- BiFe2Y5 [I4/mcm]: DFT-r2SCAN electrons per atom (filled shells, Bi 6p) 3.9, band centre from the Fermi level (filled shells, Bi 6p) -3.06 eV
- CrRbCl3 [C2/c]: r2SCAN+U+rVV10 electrons per atom (filled shells, Rb 4p) 6.0, band centre from the valence band top (filled shells, Rb 4p) -10.86 eV, electrons per atom (filled shells, Cr 3d) 4.6, band centre from the valence band top (filled shells, Cr 3d) -2.10 eV, electrons per atom (filled shells, Cl 3p) 5.6, band centre from the valence band top (filled shells, Cl 3p) -3.82 eV
- SrPd9Ge3 [C2/m]: DFT-r2SCAN electrons per atom (filled shells, Pd 4d) 9.4, band centre from the Fermi level (filled shells, Pd 4d) -2.93 eV, electrons per atom (filled shells, Ge 4s) 1.4, band centre from the Fermi level (filled shells, Ge 4s) -9.46 eV, electrons per atom (filled shells, Ge 4p) 2.7, band centre from the Fermi level (filled shells, Ge 4p) -4.37 eV
- AlAuNbTi [Pmmm]: DFT-r2SCAN electrons per atom (filled shells, Ti 3d) 2.8, band centre from the Fermi level (filled shells, Ti 3d) -1.62 eV, electrons per atom (filled shells, Nb 4d) 4.6, band centre from the Fermi level (filled shells, Nb 4d) -1.84 eV, electrons per atom (filled shells, Au 5d) 9.5, band centre from the Fermi level (filled shells, Au 5d) -5.50 eV
- C4H4Mn3O10P2 [P-1]: r2SCAN+U+rVV10 electrons per atom (filled shells, P 3p) 1.2, band centre from the valence band top (filled shells, P 3p) -6.35 eV, electrons per atom (filled shells, O 2p) 5.0, band centre from the valence band top (filled shells, O 2p) -4.22 eV
- C3H5N5O2 [C2/c]: r2SCAN+rVV10 electrons per atom (filled shells, C 2p) 2.2, band centre from the valence band top (filled shells, C 2p) -6.46 eV, electrons per atom (filled shells, H 1s) 0.5, band centre from the valence band top (filled shells, H 1s) -7.03 eV, electrons per atom (filled shells, O 2p) 4.6, band centre from the valence band top (filled shells, O 2p) -4.22 eV
- Zn4CdSe4S [Imm2]: DFT-r2SCAN electrons per atom (filled shells, Cd 4d) 10, band centre from the valence band top (filled shells, Cd 4d) -7.96 eV, electrons per atom (filled shells, Zn 3d) 10, band centre from the valence band top (filled shells, Zn 3d) -6.32 eV, electrons per atom (filled shells, Se 4p) 5.2, band centre from the valence band top (filled shells, Se 4p) -2.35 eV
- TiKCs2F6 [Immm]: r2SCAN+U electrons per atom (filled shells, Cs 5p) 5.9, band centre from the valence band top (filled shells, Cs 5p) -9.07 eV, electrons per atom (filled shells, K 3p) 6.0, band centre from the valence band top (filled shells, K 3p) -13.86 eV, electrons per atom (filled shells, Ti 3d) 2.0, band centre from the valence band top (filled shells, Ti 3d) -3.68 eV
- IrY6Se3S2 [C2/m]: DFT-r2SCAN electrons per atom (filled shells, Y 4d) 2.1, electrons per atom (filled shells, Ir 5d) 8.1, band centre from the Fermi level (filled shells, Ir 5d) -2.72 eV, electrons per atom (filled shells, Se 4p) 4.7, band centre from the Fermi level (filled shells, Se 4p) -4.72 eV, electrons per atom (filled shells, S 3p) 4.7
- SnNiAs [Pmn2_1]: DFT-r2SCAN electrons per atom (filled shells, Ni 3d) 8.8, band centre from the Fermi level (filled shells, Ni 3d) -2.37 eV, electrons per atom (filled shells, Sn 5s) 1.6, band centre from the Fermi level (filled shells, Sn 5s) -6.99 eV, electrons per atom (filled shells, Sn 5p) 2.4, band centre from the Fermi level (filled shells, Sn 5p) -3.34 eV
- Zn5Pd2La [Immm]: DFT-r2SCAN electrons per atom (filled shells, La 5d) 2.5, band centre from the Fermi level (filled shells, La 5d) -2.16 eV, electrons per atom (filled shells, La 4f) 0.2, band centre from the Fermi level (filled shells, La 4f) -1.78 eV, electrons per atom (filled shells, Pd 4d) 9.5, band centre from the Fermi level (filled shells, Pd 4d) -3.41 eV
- Ca2NiRhSn2 [Pmc21]: DFT-r2SCAN electrons per atom (filled shells, Ni 3d) 9.0, band centre from the Fermi level (filled shells, Ni 3d) -1.48 eV, electrons per atom (filled shells, Rh 4d) 8.7, band centre from the Fermi level (filled shells, Rh 4d) -2.06 eV, electrons per atom (filled shells, Sn 5s) 1.6, band centre from the Fermi level (filled shells, Sn 5s) -7.61 eV
- Ga8Cu3Y3 [C2/m]: DFT-r2SCAN electrons per atom (filled shells, Y 4d) 2.2, band centre from the Fermi level (filled shells, Y 4d) -2.60 eV, electrons per atom (filled shells, Cu 3d) 9.7, band centre from the Fermi level (filled shells, Cu 3d) -3.46 eV, electrons per atom (filled shells, Ga 4s) 1.1, band centre from the Fermi level (filled shells, Ga 4s) -6.75 eV
- hexagonal Pr2O3: DFT-r2SCAN electrons per atom (filled shells, Pr 5d) 1.3, band centre from the valence band top (filled shells, Pr 5d) -1.97 eV, electrons per atom (filled shells, O 2p) 4.9, band centre from the valence band top (filled shells, O 2p) -1.33 eV
- AlTi2 [Pnma]: DFT-r2SCAN electrons per atom (filled shells, Ti 3d) 2.9, band centre from the Fermi level (filled shells, Ti 3d) -1.19 eV, electrons per atom (filled shells, Al 3p) 2.5, band centre from the Fermi level (filled shells, Al 3p) -2.39 eV
- Bi2GaNaRb2 [Ibam]: r2SCAN+rVV10 electrons per atom (filled shells, Rb 4p) 6.0, band centre from the valence band top (filled shells, Rb 4p) -12.24 eV, electrons per atom (filled shells, Ga 4s) 1.2, band centre from the valence band top (filled shells, Ga 4s) -5.85 eV, electrons per atom (filled shells, Ga 4p) 1.9, electrons per atom (filled shells, Bi 6s) 1.7